Task: estimate the r2SCAN result for a C atom occupying a La lattice site (C(La)) in rhombohedral LaAlO3.
Answer: distance between C and its nearest neighbor O in the +1 charge state 1.28 Å, displacement of C from the lattice site in charge state +1 1.58 Å, distance between C and its nearest neighbor O in the -1 charge state 1.38 Å, displacement of C from the lattice site in charge state -1 1.09 Å, distance between C and its nearest neighbor O in the -2 charge state 1.51 Å and displacement of C from the lattice site in charge state -2 1.13 Å

Q: What does DD-RSH-CAM give for a C atom occupying a Zr lattice site (C(Zr)) in zircon-type ZrSiO4?
A: The distance between C and its nearest neighbor O in the 0 charge state is 1.26 Å, the displacement of C from the lattice site in charge state 0 is 1.49 Å, the distance between C and its nearest neighbor O in the -1 charge state is 1.36 Å, the displacement of C from the lattice site in charge state -1 is 1.20 Å, the distance between C and its nearest neighbor O in the -2 charge state is 1.19 Å and the displacement of C from the lattice site in charge state -2 is 0.84 Å.